Computed values

Q: What does HSE06 on r2SCAN geometries give for an In atom (bonded to 5 O at 2.08 to 2.18 Å) in amorphous InGaZnO$_4$ generated with a cooling rate of 270 K/ps (melt-quench model no. 4, without defects) (remark: such values missed their lab check, which had only other elements; a learned potential made the glass)?
A: The ¹¹⁵In quadrupole coupling C_Q (eQV_zz/h) is 238 MHz.